DFT results

| crystal | space group | functional | result | measured |
|---|---|---|---|---|
| K2Ti(BO3)2 | R-3m | r2SCAN meta-GGA | density-of-states mass of the electrons 1.78 mₑ; electron mass in the lightest direction 1.36 mₑ; electron mass in the heaviest direction 3.85 mₑ; electrons' distance to the next band at their edge 0.55 eV; density-of-states mass of the holes 2.85 mₑ; hole mass in the lightest direction 1.12 mₑ | - |
| TlBa2BiS4 | Cmmm | r²SCAN+rVV10 | density-of-states mass of the electrons 0.33 mₑ; electron mass in the lightest direction 0.15 mₑ; electron mass in the heaviest direction 1.23 mₑ; electrons' distance to the next band at their edge 0.73 eV; density-of-states mass of the holes 0.30 mₑ; hole mass in the lightest direction 0.25 mₑ | - |
| Mg2Ga2Se2S3 | P-3m1 | r²SCAN+rVV10 | density-of-states mass of the electrons 0.21 mₑ; electron mass in the lightest direction 0.15 mₑ; electron mass in the heaviest direction 0.43 mₑ; electrons' distance to the next band at their edge 0.64 eV; density-of-states mass of the holes 4.73 mₑ; hole mass in the lightest direction 1.47 mₑ | - |
| HfNbHS4 | P3m1 | r²SCAN+D4 | density-of-states mass of the electrons 3.17 mₑ; electrons' least distance to the next band, among the states near their edge 1.06 eV; electron mass in the lightest direction 0.35 mₑ; electrons' distance to the next band at their edge 1.20 eV; density-of-states mass of the holes 1.60 mₑ; holes' least distance to the next band, among the states near their edge 0.00 eV | - |
| Tl4SeCl2 | Cc | r²SCAN+rVV10 | density-of-states mass of the electrons 0.56 mₑ; electron mass in the lightest direction 0.30 mₑ; electron mass in the heaviest direction 0.37 mₑ; electrons' distance to the next band at their edge 0.95 eV; density-of-states mass of the holes 2.34 mₑ; hole mass in the lightest direction 0.29 mₑ | - |
| SnO | Iba2 | r2SCAN meta-GGA | density-of-states mass of the electrons 0.67 mₑ; electron mass in the lightest direction 0.28 mₑ; electron mass in the heaviest direction 2.14 mₑ; electrons' distance to the next band at their edge 1.03 eV; density-of-states mass of the holes 1.21 mₑ; hole mass in the lightest direction 0.44 mₑ | - |
| rhombohedral Bi2Te3 | R-3m | r2SCAN meta-GGA | density-of-states mass of the electrons 0.19 mₑ; electron mass in the lightest direction in r2SCAN 0.13 mₑ; electron mass in the heaviest direction in r2SCAN 0.54 mₑ; electrons' distance to the next band at their edge 0.29 eV; density-of-states mass of the holes 0.20 mₑ; hole mass in the lightest direction 0.13 mₑ | electron mass = 0.58 m_e (tetradymite, density-of-states), hole mass = 0.2 m_e (300 K) |
| BiNbO4 | P2/c | r2SCAN meta-GGA | density-of-states mass of the electrons 2.70 mₑ; electron mass in the lightest direction 0.62 mₑ; electron mass in the heaviest direction 4.05 mₑ; electrons' distance to the next band at their edge 0.72 eV; density-of-states mass of the holes 1.20 mₑ; hole mass in the lightest direction 0.45 mₑ | - |
| WMoTe3Se | Pm | r2SCAN meta-GGA | density-of-states mass of the electrons 1.02 mₑ; electron mass in the lightest direction 0.52 mₑ; electron mass in the heaviest direction 0.65 mₑ; electrons' distance to the next band at their edge 0.28 eV; density-of-states mass of the holes 2.05 mₑ; hole mass in the lightest direction 1.22 mₑ | - |
| LiLu2CuSe4 | P2_1/m | r²SCAN+D4 | density-of-states mass of the electrons 1.74 mₑ; electrons' least distance to the next band, among the states near their edge 0.07 eV; electron mass in the lightest direction 0.26 mₑ; electron mass in the heaviest direction 5.07 mₑ; electrons' distance to the next band at their edge 0.31 eV; density-of-states mass of the holes 1.09 mₑ | - |
| WMoSe4 | Pmma | r2SCAN meta-GGA | density-of-states mass of the electrons 1.41 mₑ; electron mass in the lightest direction 0.66 mₑ; electron mass in the heaviest direction 0.84 mₑ; electrons' distance to the next band at their edge 0.15 eV; density-of-states mass of the holes 1.00 mₑ; hole mass in the lightest direction 1.00 mₑ | - |
| demicheleite-(Cl) (BiSCl) | - | r2SCAN meta-GGA | density-of-states mass of the electrons 1.14 mₑ; electron mass in the lightest direction in r2SCAN 0.32 mₑ; electron mass in the heaviest direction 1.80 mₑ; electrons' distance to the next band at their edge 0.47 eV; density-of-states mass of the holes 1.56 mₑ; hole mass in the lightest direction 0.53 mₑ | - |
| KAgO | Cmme | r2SCAN meta-GGA | density-of-states mass of the electrons 1.497 mₑ; electron mass in the lightest direction 0.582 mₑ; electron mass in the heaviest direction 2.074 mₑ; electrons' distance to the next band at their edge 1.26 eV; density-of-states mass of the holes 1.361 mₑ; hole mass in the lightest direction 0.488 mₑ | - |
| TlOBr | R-3m | r²SCAN+rVV10 | density-of-states mass of the electrons 0.148 mₑ; electron mass in the lightest direction 0.139 mₑ; electron mass in the heaviest direction 0.168 mₑ; electrons' distance to the next band at their edge 2.23 eV; density-of-states mass of the holes 6.802 mₑ; hole mass in the lightest direction 2.458 mₑ | - |
| InGaBr2 | Pmma | r2SCAN meta-GGA | density-of-states mass of the electrons 0.43 mₑ; electron mass in the lightest direction 0.18 mₑ; electron mass in the heaviest direction 0.42 mₑ; electrons' distance to the next band at their edge 0.98 eV; density-of-states mass of the holes 0.62 mₑ; hole mass in the lightest direction 0.18 mₑ | - |
| HfAsI | P3m1 | r²SCAN+D4 | density-of-states mass of the electrons 4.33 mₑ; electrons' least distance to the next band, among the states near their edge 0.93 eV; electron mass in the lightest direction 0.83 mₑ; electron mass in the heaviest direction 2.53 mₑ; electrons' distance to the next band at their edge 1.35 eV; density-of-states mass of the holes 4.16 mₑ | - |